Relaxed structures from a DFT study of Ti on Zn's site in ZnS (F-43m)

They can include metastable forms, forms that only their symmetry keeps from distorting, and reference structures, such as a clean host or a free molecule. Many lattices were held, and may come from another functional. Learned potentials proposed many of the starting structures, and made any amorphous part.

A supercell with the defect (108 S, 1 Ti and 107 Zn atoms, charge +2), relaxed in r2SCAN:
216
Lattice="0 16.1704 0 -16.1704 0 0 0 0 16.1704" pbc="T T T"
Ti -10.779 0.002 -0.001
Zn -5.354 0 0
Zn -0.036 0 0
Zn -2.695 2.704 0
Zn -10.78 5.426 0
Zn -5.383 5.397 -0.001
Zn -0.006 5.396 0.001
Zn -13.484 8.085 0
Zn -8.077 8.085 0
Zn -2.695 8.085 0
Zn -10.78 10.744 0.001
Zn -5.384 10.774 0.001
Zn -0.007 10.774 -0.001
Zn -2.696 13.467 0
Zn -13.537 2.756 0.066
Zn -8.024 13.413 0.066
S -14.839 1.344 1.345
S -9.456 1.324 1.325
S -4.037 1.35 1.349
S -1.347 4.045 1.345
S -12.125 4.058 1.345
S -14.825 6.738 1.345
S -9.431 6.744 1.349
S -4.044 6.737 1.348
S -12.13 9.427 1.35
S -6.736 9.433 1.345
S -1.346 9.434 1.348
S -9.435 12.112 1.345
S -4.043 12.126 1.345
S -12.102 14.848 1.322
S -6.722 14.826 1.345
S -1.354 14.821 1.349
S -6.744 4.037 1.354
S -14.816 12.134 1.354
Zn -2.695 0 2.704
Zn -5.373 2.697 2.696
Zn -0.023 2.712 2.712
Zn -13.492 5.413 2.712
Zn -8.084 5.407 2.696
Zn -2.695 5.395 2.699
Zn -10.781 8.085 2.704
Zn -5.385 8.085 2.699
Zn -0.005 8.085 2.699
Zn -13.477 10.763 2.697
Zn -8.068 10.756 2.712
Zn -2.695 10.775 2.699
Zn -5.367 13.458 2.712
Zn -0.018 13.474 2.696
Zn -13.536 0.066 2.756
Zn -10.847 2.756 2.758
Zn -10.714 13.414 2.757
Zn -8.023 16.104 2.757
S -1.347 1.345 4.045
S -6.744 1.354 4.036
S -14.822 4.042 4.042
S -9.426 4.036 4.036
S -4.043 4.042 4.042
S -12.126 6.738 4.045
S -6.738 6.737 4.042
S -1.347 6.738 4.043
S -14.822 9.433 4.042
S -9.435 9.433 4.045
S -4.043 9.433 4.043
S -12.134 12.135 4.036
S -6.738 12.129 4.042
S -1.347 12.128 4.042
S -14.816 14.817 4.035
S -4.043 14.825 4.045
S -12.125 1.344 4.059
S -9.435 14.826 4.059
Zn -10.78 0 5.427
Zn -5.384 -0.001 5.396
Zn -0.006 0.001 5.396
Zn -13.493 2.712 5.414
Zn -8.084 2.697 5.407
Zn -2.695 2.699 5.395
Zn -10.781 5.396 5.397
Zn -5.387 5.393 5.393
Zn -0.005 5.395 5.396
Zn -13.479 8.086 5.395
Zn -8.082 8.085 5.395
Zn -2.695 8.085 5.393
Zn -10.779 10.774 5.397
Zn -5.385 10.775 5.395
Zn -0.003 10.777 5.393
Zn -13.477 13.474 5.407
Zn -8.068 13.458 5.414
Zn -2.695 13.472 5.395
S -14.825 1.345 6.738
S -9.431 1.35 6.744
S -4.044 1.348 6.736
S -12.126 4.045 6.738
S -6.738 4.042 6.737
S -1.347 4.043 6.738
S -14.823 6.738 6.738
S -9.432 6.736 6.736
S -4.043 6.737 6.737
S -12.128 9.434 6.736
S -6.738 9.433 6.738
S -1.347 9.433 6.737
S -14.822 12.128 6.737
S -9.435 12.126 6.738
S -4.043 12.128 6.737
S -12.13 14.821 6.744
S -6.735 14.825 6.737
S -1.346 14.823 6.736
Zn -13.484 0 8.086
Zn -8.076 0 8.085
Zn -2.695 0 8.085
Zn -10.78 2.704 8.085
Zn -5.385 2.699 8.085
Zn -0.005 2.698 8.086
Zn -13.479 5.395 8.086
Zn -8.082 5.395 8.085
Zn -2.695 5.393 8.085
Zn -10.78 8.085 8.085
Zn -5.387 8.085 8.085
Zn -0.003 8.085 8.085
Zn -13.479 10.775 8.085
Zn -8.082 10.776 8.085
Zn -2.695 10.777 8.085
Zn -10.781 13.467 8.085
Zn -5.385 13.472 8.086
Zn -0.005 13.472 8.085
S -12.13 1.35 9.427
S -6.735 1.346 9.432
S -1.346 1.348 9.434
S -14.822 4.042 9.433
S -9.435 4.045 9.433
S -4.042 4.043 9.433
S -12.128 6.737 9.434
S -6.737 6.738 9.433
S -1.347 6.737 9.433
S -14.823 9.433 9.433
S -9.432 9.434 9.434
S -4.043 9.433 9.433
S -12.126 12.126 9.433
S -6.738 12.129 9.433
S -1.347 12.128 9.433
S -14.825 14.825 9.433
S -9.431 14.821 9.426
S -4.044 14.823 9.434
Zn -10.78 0 10.744
Zn -5.384 0.001 10.774
Zn -0.006 -0.001 10.774
Zn -13.476 2.697 10.764
Zn -8.068 2.712 10.757
Zn -2.694 2.699 10.775
Zn -10.779 5.397 10.774
Zn -5.385 5.396 10.775
Zn -0.003 5.393 10.778
Zn -13.479 8.084 10.775
Zn -8.082 8.086 10.775
Zn -2.695 8.085 10.777
Zn -10.781 10.774 10.774
Zn -5.388 10.777 10.777
Zn -0.005 10.775 10.775
Zn -13.493 13.459 10.757
Zn -8.084 13.474 10.763
Zn -2.696 13.471 10.775
S -9.435 1.345 12.112
S -4.042 1.346 12.125
S -14.816 1.354 12.134
S -12.134 4.037 12.134
S -6.738 4.042 12.128
S -1.346 4.042 12.128
S -14.822 6.737 12.128
S -9.435 6.738 12.125
S -4.042 6.738 12.128
S -12.126 9.433 12.125
S -6.738 9.434 12.128
S -1.347 9.433 12.128
S -14.822 12.129 12.128
S -9.427 12.135 12.134
S -4.043 12.128 12.128
S -12.125 14.826 12.112
S -6.745 14.817 12.134
S -1.348 14.825 12.125
Zn -8.025 0.065 13.415
Zn -10.715 2.756 13.415
Zn -10.847 13.414 13.414
Zn -13.536 16.105 13.414
Zn -2.695 0 13.467
Zn -5.367 2.712 13.458
Zn -0.017 2.696 13.474
Zn -13.477 5.407 13.474
Zn -8.068 5.414 13.458
Zn -2.694 5.395 13.472
Zn -10.781 8.085 13.467
Zn -5.385 8.086 13.472
Zn -0.005 8.084 13.472
Zn -13.493 10.756 13.458
Zn -8.084 10.763 13.474
Zn -2.696 10.775 13.472
Zn -5.373 13.474 13.473
Zn -0.024 13.458 13.458
S -12.105 1.324 14.846
S -6.722 1.345 14.825
S -1.353 1.35 14.821
S -14.816 4.036 14.817
S -4.042 4.045 14.825
S -9.435 4.059 14.825
S -12.13 6.744 14.821
S -6.735 6.738 14.825
S -1.346 6.736 14.822
S -14.825 9.433 14.825
S -9.431 9.427 14.821
S -4.044 9.434 14.822
S -12.125 12.112 14.825
S -6.744 12.134 14.816
S -1.348 12.126 14.825
S -14.839 14.826 14.825
S -9.457 14.846 14.847
S -4.037 14.821 14.82
Zn -8.023 2.757 16.104
Zn -13.538 13.413 16.104
